HSE06 on r2SCAN geometries gives a Ga atom (bonded to 5 O; to 4 O without the defect; 3.95 Å from the defect) at an O vacancy (charge +2; the missing O was bonded to 3 Ga; nearest metals Ga at 2.2 Å, Ga at 2.3 Å, Ga at 2.4 Å, Ga at 2.9 Å and Ga at 3.3 Å) in amorphous gallium zinc oxide with an atomic Ga:Zn ratio of 5:1 (remark: such values missed their lab check; a learned potential made the glass) a ⁷¹Ga quadrupole coupling constant (C_Q) of -15.6 MHz.

HSE06 on r2SCAN geometries predicts that a Ga atom (bonded to 4 O at 1.82 to 1.90 Å) in amorphous In-Ga oxide (In:Ga = 1:5) (defect-free, quenched sample 3) (remark: such values missed their lab check; a learned potential made the glass) has a ⁷¹Ga quadrupole coupling constant (C_Q) of 11.0 MHz.